DFT results

1. Be solute in W at 800 K: DFT-r2SCAN free energy of grain boundary segregation -1.950 eV, most negative segregation energy -2.572 eV, volume increase per atom of solute in solid solution -4.615 Å³
2. NbIr3–ZnS (110) interface: r2SCAN with HSE06 band edges (remark: this method failed its lab check) Ec − EF at the interface 1.43 eV, EF − Ev at the interface 1.93 eV
3. hexagonal WN (10-12) grown on η′-Cu6Sn5 (110): r2SCAN+rVV10 work of separation 3.06 J m-2, minimum distance across the interface d_min 2.13 Å, work function of the film minus that of the substrate -0.05 eV
4. Im-3m W(110) on P63/mmc SrIn2P2(0001): r2SCAN+rVV10 with HSE06 band edges (remark: this method failed a lab check: a barrier's change between two metals on one substrate) Ec − EF at the interface 0.97 eV, EF − Ev at the interface 0.03 eV
5. interface of AlxGa1−xN (x = 0.25) with AlxGa1−xN (x = 0.125) on a (0001) GaN substrate: HSE06 with spin–orbit coupling (remark: this method failed a lab check: barrier for holes) barrier height for holes going from the first layer to the second layer -0.076 eV
6. interface of GaP with Al0.25Ga0.75As0.125P0.875 on a (001) GaP substrate: HSE06 with spin–orbit coupling barrier height for electrons going from the first layer to the second layer -0.144 eV, barrier height for holes going from the first layer to the second layer 0.030 eV, calculated band gap of the first layer 2.218 eV, calculated band gap of the second layer 2.104 eV
7. β-Al1.25In0.25Ga0.5O3/β-Al0.5Ga1.5O3 on β-Ga2O3(−201): a dielectric-dependent hybrid with spin–orbit coupling barrier height for electrons going from the first layer to the second layer -0.443 eV, calculated band gap of the first layer 5.958 eV, calculated band gap of the second layer 5.409 eV
8. Ni (111)–ML antimonene interface: r2SCAN+rVV10 work of separation without relaxation 1.616 J m-2, interlayer distance 2.245 Å, contact work function 4.946 eV, shift of the vacuum level caused by the 2D overlayer -0.534 eV